Simulation summary

tetragonal Pb8AuLiRh2 (P422) by r2SCAN meta-GGA (remark: doubtful: it includes the strain energy of another functional's geometry) -> energy of mixing ΔE_mix (reference states: RhAuPb4 and RhLiPb4, both in space group I422) 2.709 meV/atom